Simulation summary

Formula & Method & Remark & Result \\
\hline
melt-quenched amorphous Zn0.49Ga0.25Zr0.2In0.06Ox & r²SCAN+rVV10 & a learned potential made the glass; this method failed its lab check; its conductivities tend to be low & vibrational thermal conductivity at 100 K in the Allen–Feldman model 0.471 W/(m·K); vibrational thermal conductivity at 150 K in the Allen–Feldman model 0.620 W/(m·K); vibrational thermal conductivity at 200 K in the Allen–Feldman model 0.721 W/(m·K); vibrational thermal conductivity at 250 K in the Allen–Feldman model 0.790 W/(m·K); vibrational thermal conductivity at 400 K in the Allen–Feldman model 0.896 W/(m·K); vibrational thermal conductivity at 500 K in the Allen–Feldman model 0.928 W/(m·K) \\
melt-quenched amorphous La0.61Si0.22Al0.11Zr0.06Ox & r²SCAN+rVV10 & a learned potential made the glass; this method failed its lab check; its conductivities tend to be low & vibrational thermal conductivity at 100 K in the Allen–Feldman model 0.380 W/(m·K); vibrational thermal conductivity at 150 K in the Allen–Feldman model 0.505 W/(m·K); vibrational thermal conductivity at 200 K in the Allen–Feldman model 0.588 W/(m·K); vibrational thermal conductivity at 250 K in the Allen–Feldman model 0.644 W/(m·K); vibrational thermal conductivity at 400 K in the Allen–Feldman model 0.729 W/(m·K); vibrational thermal conductivity at 500 K in the Allen–Feldman model 0.754 W/(m·K) \\
amorphous Ga28Si20Ge8Se44 & r²SCAN+rVV10 & a learned potential made the glass; this method failed its lab check; its conductivities tend to be low & vibrational thermal conductivity at 600 K in the Allen–Feldman model 0.249 W/(m·K) \\
amorphous Si62Sr38 oxynitride with 37% N & r²SCAN+rVV10 & a learned potential made the glass; this method failed its lab check; its conductivities tend to be low & vibrational thermal conductivity at 100 K in the Allen–Feldman model 0.360 W/(m·K); vibrational thermal conductivity at 150 K in the Allen–Feldman model 0.486 W/(m·K); vibrational thermal conductivity at 200 K in the Allen–Feldman model 0.575 W/(m·K); vibrational thermal conductivity at 250 K in the Allen–Feldman model 0.639 W/(m·K); vibrational thermal conductivity at 400 K in the Allen–Feldman model 0.751 W/(m·K); vibrational thermal conductivity at 500 K in the Allen–Feldman model 0.790 W/(m·K) \\
amorphous Sn44In21Ga18Al17 oxide & r²SCAN+rVV10 & a learned potential made the glass; this method failed its lab check; its conductivities tend to be low & vibrational thermal conductivity at 600 K in the Allen–Feldman model 0.912 W/(m·K) \\
melt-quenched amorphous aluminum yttrium oxide (Y/(Al+Y) = 0.34) & r²SCAN+rVV10 & a learned potential made the glass; this method failed its lab check; its conductivities tend to be low & vibrational thermal conductivity at 600 K in the Allen–Feldman model 1.27 W/(m·K) \\
melt-quenched amorphous In–Ge–Te (5 at.% In, 23 at.% Ge and 72 at.% Te) & r²SCAN+rVV10 & a learned potential made the glass; this method failed its lab check; its conductivities tend to be low & vibrational thermal conductivity at 600 K in the Allen–Feldman model 0.128 W/(m·K) \\
melt-quenched amorphous ZrYOx (Zr:Y = 91:9) & r²SCAN+rVV10 & a learned potential made the glass; this method failed its lab check; its conductivities tend to be low & vibrational thermal conductivity at 600 K in the Allen–Feldman model 1.25 W/(m·K) \\
melt-quenched amorphous Hf0.48Sc0.23Al0.19La0.1Ox & r²SCAN+rVV10 & a learned potential made the glass; this method failed its lab check; its conductivities tend to be low & vibrational thermal conductivity at 600 K in the Allen–Feldman model 1.00 W/(m·K) \\
melt-quenched amorphous Si-Sr-O-N (cation ratio Si:Sr = 75:25, N/(N+O) = 0.67) & r²SCAN+rVV10 & a learned potential made the glass; this method failed its lab check; its conductivities tend to be low & vibrational thermal conductivity at 100 K in the Allen–Feldman model 0.351 W/(m·K); vibrational thermal conductivity at 150 K in the Allen–Feldman model 0.518 W/(m·K); vibrational thermal conductivity at 200 K in the Allen–Feldman model 0.642 W/(m·K); vibrational thermal conductivity at 250 K in the Allen–Feldman model 0.735 W/(m·K); vibrational thermal conductivity at 400 K in the Allen–Feldman model 0.901 W/(m·K); vibrational thermal conductivity at 500 K in the Allen–Feldman model 0.960 W/(m·K) \\
melt-quenched amorphous Si0.514B0.486:H (28 at.% H, mass density 2.081 g cm⁻³) & r²SCAN+rVV10 & a learned potential made the glass; this method failed its lab check; its conductivities tend to be low & vibrational thermal conductivity at 100 K in the Allen–Feldman model 0.312 W/(m·K); vibrational thermal conductivity at 150 K in the Allen–Feldman model 0.406 W/(m·K); vibrational thermal conductivity at 200 K in the Allen–Feldman model 0.462 W/(m·K); vibrational thermal conductivity at 250 K in the Allen–Feldman model 0.500 W/(m·K); vibrational thermal conductivity at 400 K in the Allen–Feldman model 0.556 W/(m·K); vibrational thermal conductivity at 500 K in the Allen–Feldman model 0.573 W/(m·K) \\
melt-quenched amorphous Al0.53Si0.29B0.18Ox & r²SCAN+rVV10 & a learned potential made the glass; this method failed its lab check; its conductivities tend to be low & vibrational thermal conductivity at 600 K in the Allen–Feldman model 1.19 W/(m·K) \\
melt-quenched amorphous B0.389C0.284N0.326:H (5 at.% H, mass density 2.925 g cm⁻³) & r²SCAN+rVV10 & a learned potential made the glass; the glass is under strong stress; this method failed its lab check; its conductivities tend to be low & vibrational thermal conductivity at 100 K in the Allen–Feldman model 0.473 W/(m·K); vibrational thermal conductivity at 150 K in the Allen–Feldman model 0.887 W/(m·K); vibrational thermal conductivity at 200 K in the Allen–Feldman model 1.30 W/(m·K); vibrational thermal conductivity at 250 K in the Allen–Feldman model 1.67 W/(m·K); vibrational thermal conductivity at 400 K in the Allen–Feldman model 2.45 W/(m·K); vibrational thermal conductivity at 500 K in the Allen–Feldman model 2.75 W/(m·K) \\
melt-quenched amorphous Hf0.51Zr0.4Sr0.09Ox & r²SCAN+rVV10 & a learned potential made the glass; this method failed its lab check; its conductivities tend to be low & vibrational thermal conductivity at 100 K in the Allen–Feldman model 0.418 W/(m·K); vibrational thermal conductivity at 150 K in the Allen–Feldman model 0.582 W/(m·K); vibrational thermal conductivity at 200 K in the Allen–Feldman model 0.704 W/(m·K); vibrational thermal conductivity at 250 K in the Allen–Feldman model 0.790 W/(m·K); vibrational thermal conductivity at 400 K in the Allen–Feldman model 0.928 W/(m·K); vibrational thermal conductivity at 500 K in the Allen–Feldman model 0.970 W/(m·K) \\
melt-quenched amorphous indium zinc gallium oxide (In0.47Zn0.3Ga0.23O1.35) & r²SCAN+rVV10 & a learned potential made the glass; this method failed its lab check; its conductivities tend to be low & vibrational thermal conductivity at 600 K in the Allen–Feldman model 0.875 W/(m·K) \\
melt-quenched amorphous Hf-Ba-O-N (cation ratio Hf:Ba = 61:39, N/(N+O) = 0.44) & r²SCAN+rVV10 & a learned potential made the glass; this method failed its lab check; its conductivities tend to be low & vibrational thermal conductivity at 100 K in the Allen–Feldman model 0.335 W/(m·K); vibrational thermal conductivity at 150 K in the Allen–Feldman model 0.419 W/(m·K); vibrational thermal conductivity at 200 K in the Allen–Feldman model 0.481 W/(m·K); vibrational thermal conductivity at 250 K in the Allen–Feldman model 0.525 W/(m·K); vibrational thermal conductivity at 400 K in the Allen–Feldman model 0.595 W/(m·K); vibrational thermal conductivity at 500 K in the Allen–Feldman model 0.617 W/(m·K) \\
melt-quenched amorphous Ge–Sb–Te–Se (14 at.% Ge, 20 at.% Sb, 16 at.% Te and 50 at.% Se) & r²SCAN+rVV10 & a learned potential made the glass; this method failed its lab check; its conductivities tend to be low & vibrational thermal conductivity at 100 K in the Allen–Feldman model 0.127 W/(m·K); vibrational thermal conductivity at 150 K in the Allen–Feldman model 0.134 W/(m·K); vibrational thermal conductivity at 200 K in the Allen–Feldman model 0.136 W/(m·K); vibrational thermal conductivity at 250 K in the Allen–Feldman model 0.137 W/(m·K); vibrational thermal conductivity at 400 K in the Allen–Feldman model 0.139 W/(m·K); vibrational thermal conductivity at 500 K in the Allen–Feldman model 0.139 W/(m·K) \\
melt-quenched amorphous Si0.5Li0.25Sr0.25Ox & r²SCAN+rVV10 & a learned potential made the glass; this method failed its lab check; its conductivities tend to be low & vibrational thermal conductivity at 600 K in the Allen–Feldman model 0.822 W/(m·K) \\
melt-quenched amorphous Ge–As–Te (11 at.% Ge, 16 at.% As and 73 at.% Te) & r²SCAN+rVV10 & a learned potential made the glass; this method failed its lab check; its conductivities tend to be low & vibrational thermal conductivity at 600 K in the Allen–Feldman model 0.131 W/(m·K) \\
melt-quenched amorphous Al0.6Zr0.29Lu0.11Ox & r²SCAN+rVV10 & a learned potential made the glass; this method failed its lab check; its conductivities tend to be low & vibrational thermal conductivity at 100 K in the Allen–Feldman model 0.441 W/(m·K); vibrational thermal conductivity at 150 K in the Allen–Feldman model 0.663 W/(m·K); vibrational thermal conductivity at 200 K in the Allen–Feldman model 0.834 W/(m·K); vibrational thermal conductivity at 250 K in the Allen–Feldman model 0.960 W/(m·K); vibrational thermal conductivity at 400 K in the Allen–Feldman model 1.17 W/(m·K); vibrational thermal conductivity at 500 K in the Allen–Feldman model 1.24 W/(m·K) \\
melt-quenched amorphous As–Sb–Te (13 at.% As, 32 at.% Sb and 55 at.% Te) & r²SCAN+rVV10 & a learned potential made the glass; this method failed its lab check; its conductivities tend to be low & vibrational thermal conductivity at 100 K in the Allen–Feldman model 0.151 W/(m·K); vibrational thermal conductivity at 150 K in the Allen–Feldman model 0.157 W/(m·K); vibrational thermal conductivity at 200 K in the Allen–Feldman model 0.160 W/(m·K); vibrational thermal conductivity at 250 K in the Allen–Feldman model 0.161 W/(m·K); vibrational thermal conductivity at 400 K in the Allen–Feldman model 0.162 W/(m·K); vibrational thermal conductivity at 500 K in the Allen–Feldman model 0.162 W/(m·K) \\
amorphous Si74N17O9 at 2.383 g/cm³ & r²SCAN+rVV10 & a learned potential made the glass; this method failed its lab check; its conductivities tend to be low & vibrational thermal conductivity at 600 K in the Allen–Feldman model 0.825 W/(m·K) \\
melt-quenched amorphous Al0.4Si0.3Y0.3Ox & r²SCAN+rVV10 & a learned potential made the glass; this method failed its lab check; its conductivities tend to be low & vibrational thermal conductivity at 100 K in the Allen–Feldman model 0.429 W/(m·K); vibrational thermal conductivity at 150 K in the Allen–Feldman model 0.609 W/(m·K); vibrational thermal conductivity at 200 K in the Allen–Feldman model 0.736 W/(m·K); vibrational thermal conductivity at 250 K in the Allen–Feldman model 0.827 W/(m·K); vibrational thermal conductivity at 400 K in the Allen–Feldman model 0.980 W/(m·K); vibrational thermal conductivity at 500 K in the Allen–Feldman model 1.03 W/(m·K) \\
melt-quenched amorphous Si-Al-O-N (cation ratio Si:Al = 73:27, N/(N+O) = 0.2) & r²SCAN+rVV10 & a learned potential made the glass; this method failed its lab check; its conductivities tend to be low & vibrational thermal conductivity at 600 K in the Allen–Feldman model 1.30 W/(m·K) \\